Calculated properties

With DFT-HSE06, we obtain for Y4PdCu2Zn (R-3m) a near-Fermi-level density of states (DOS, window half-width ≈ 0.2 eV) of 0.446 states/eV per atom, a modulus of rigidity (Hill average) of 36.06 GPa, a Young's modulus E in the Hill approximation of 92.61 GPa, an elastic stiffness constant C11 of 118.9 GPa, an elastic stiffness constant C12 of 48.93 GPa and an elastic stiffness constant C13 of 46.06 GPa.